r2SCAN+rVV10 predicts that Ti2SeS2 (I4/mmm) has a net spin moment of 0.0 μB per atom. r2SCAN+rVV10 gives Y2BiO5 (P21/c) a net spin moment of 0.0 μB per atom. r2SCAN+U gives Cr1 Mo1 O5 (P-1, triclinic) a net spin moment of 0.0 μB per atom. r2SCAN gives Al4CON2 (Pmn21) a net spin moment of 0.0 μB per atom. r2SCAN+rVV10 predicts that Hf1 P1 S6 Sb1 (P2_1/c, monoclinic) has a net spin moment of 0.0 μB per atom. r2SCAN gives Cu3 Se5 Ti2 Tl1 (Cmcm, orthorhombic) a net spin moment of 0.0 μB per atom. r2SCAN gives Cr1 La1 Mo1 N4 (Pnma, orthorhombic) a net spin moment of 0.0 μB per atom. r2SCAN+rVV10 predicts that Ga2 Mg2 N5 P1 (Cc, monoclinic) has a net spin moment of 0.0 μB per atom.